Simulation summary

the post-reaction complex of the ligand exchange MoCl₅ + AlH(CH₃)₂ → MoHCl₄ + Al(CH₃)₂Cl in the gas phase (2S+1 = 2) was studied in ωB97X-D3(BJ), where its r_Al–Cl (bond formed during the reaction) equals 2.26 Å and its Mayer bond index of the Al-Cl bond that the reaction creates equals 0.66.
the post-reaction complex of the ligand exchange InCl₃ + Al(CH₃)₃ → In(CH₃)Cl₂ + Al(CH₃)₂Cl in the gas phase (total electron spin 0) was studied in ωB97X-D3(BJ), where its r_Al–Cl (bond formed during the reaction) equals 2.30 Å and its Mayer bond index of the Al-Cl bond that the reaction creates equals 0.66.
the post-reaction complex of the ligand exchange Ti(CH₃)Cl₃ + AlH₃ → TiH(CH₃)Cl₂ + AlH₂Cl in the gas phase (total electron spin 0) was studied in ωB97X-D3(BJ), where its r_Al–Cl (bond formed during the reaction) equals 2.10 Å and its Mayer bond index of the Al-Cl bond that the reaction creates equals 1.16.
an intermediate of the gas-phase ligand exchange TiCpCl3 + Al(CH3)3 → Ti(CH3)CpCl2 + Al(CH3)2Cl (in the singlet state, with the new bonds and those yet to be cleaved) was studied in ωB97X-D3(BJ), where its r_Al–Cl (bond formed during the reaction) equals 2.24 Å and its Mayer bond index of the Al-Cl bond that the reaction creates equals 0.61.
Within ωB97X-D3(BJ), the post-reaction complex of the ligand exchange SiCl(CH₃)₃ + AlH₃ → SiH(CH₃)₃ + AlH₂Cl in the gas phase (total electron spin 0) is found to have a r_Al–Cl (bond formed during the reaction) of 2.13 Å and a Mayer bond index of the Al-Cl bond that the reaction creates of 1.04.
Within ωB97X-D3(BJ), an intermediate of the gas-phase ligand exchange MoCl4 + Al(N(CH3)2)3 → Mo(N(CH3)2)Cl3 + Al(N(CH3)2)2Cl (multiplicity = 3, bonds present: both old and new) is found to have a r_Al–Cl (bond formed during the reaction) of 2.24 Å and a Mayer bond index of the Al-Cl bond that the reaction creates of 0.82.
Within ωB97X-D3(BJ), gaseous AlCl3(py)⁻ (doublet, anion of: trichloro(pyridine)aluminium) is found to have a centre-to-ligand Al–Cl distance of 2.152 Å, an aluminum–nitrogen distance of 1.857 Å, a smallest Cl–Al–Cl bond angle of 108 deg, a widest Cl–Al–Cl angle of 111 deg, a smallest chlorine–aluminum–nitrogen angle of 109 deg and a ∠(Cl–Al–N)_max of 110 deg.
Within ωB97X-D3(BJ), an intermediate in the gas-phase ligand-exchange reaction RhCl₃ + Al(CH₃)₃ → Rh(CH₃)Cl₂ + Al(CH₃)₂Cl (2S+1 = 1, bonds present: old and new, off-path structure) is found to have a r_Al–Cl (bond formed during the reaction) of 2.24 Å and a Mayer bond index of the Al-Cl bond that the reaction creates of 0.59.
Within ωB97X-D3(BJ), the reactant complex of the gas-phase abstraction Al(CH3)2Cl + SiCl3 → Al(CH3)2 + SiCl4 (doublet) is found to have a r(Al–Cl) of the scissile bond of 2.18 Å, a Mayer bond order (MBO) of the Al–Cl bond cleaved during the reaction of 0.91, a r_Si–Cl (bond formed during the reaction) of 2.92 Å and a Mayer bond index of the Si-Cl bond that the reaction creates of 0.22.
Within ωB97X-D3(BJ), the transition state of the gas-phase ligand exchange TiCpCl3 + AlH3 → TiHCpCl2 + AlH2Cl (S = 0 pathway, step 2 of 2) is found to have a r_Al–Cl (bond formed during the reaction) of 2.15 Å and a Mayer bond index of the Al-Cl bond that the reaction creates of 0.98.
Within PBE0-D3(BJ), gaseous AlCl2(SH) is found to have a d_Al-Cl (central atom-ligand bond) of 2.079 Å, a d_Al-S (central atom-ligand bond) of 2.157 Å, a q(Al) of the central atom, IAO of 0.95 e and a q_Bader(Al), central atom of 2.35 e.
Within ωB97X-D3(BJ), the gas-phase ligand-exchange TS for MoO₂Cl₂ + AlH(CH₃)₂ → MoH(O)₂Cl + Al(CH₃)₂Cl (singlet-state reaction) is found to have an interatomic distance R(Al-Cl) of the incipient bond of 3.75 Å and an Al–Cl Mayer bond order (forming bond) of 0.00.
Within ωB97X-D3(BJ), the post-reaction complex of the ligand exchange ZnCl₂ + AlH(CH₃)₂ → ZnHCl + Al(CH₃)₂Cl in the gas phase (total electron spin 0) is found to have a r_Al–Cl (bond formed during the reaction) of 2.30 Å and a Mayer bond index of the Al-Cl bond that the reaction creates of 0.58.
gaseous AlCl(OMe)⁻ (singlet, anion of: chloro(methoxo)aluminium) was studied in ωB97X-D3(BJ), where its aluminum–chlorine distance equals 2.335 Å, its aluminum–oxygen distance equals 1.763 Å and its Cl–Al–O angle equals 99 deg.
AlF₃ + Al(CH₃)₂Cl → AlClF₂ + Al(CH₃)₂F (gas-phase ligand exchange) was studied in ωB97X-D3(BJ), where its Al-Cl distance (new bond, first product) equals 2.06 Å, its Mayer bond order of the first product's new aluminum–chlorine bond equals 1.27, its Hirshfeld stockholder charge on the first product's aluminum atom equals 0.75 e, its new Al–F bond length in the second product equals 1.67 Å, its Mayer bond order of the second product's new aluminum–fluorine bond equals 1.06 and its q(Al) (Hirshfeld, second product) equals 0.65 e.
the post-reaction complex of the ligand exchange TiCl₄ + Al(C₂H₅)₃ → Ti(C₂H₅)Cl₃ + Al(C₂H₅)₂Cl in the gas phase (total electron spin 0) was studied in ωB97X-D3(BJ), where its r_Al–Cl (bond formed during the reaction) equals 2.27 Å and its Mayer bond index of the Al-Cl bond that the reaction creates equals 0.63.